Computed values

WAg (space group Cmme), (110)-oriented surface, film thickness 10.3 Å by HSE06 → electron work function 4.31 eV